{"compound": "gaseous LaMe2⁻", "system": "singlet, anion of: dimethyllanthanum", "method": "ωB97X-D3(BJ)", "center-to-ligand La-C separation [Å]": 2.531, "C–La–C interatomic angle [°]": 113}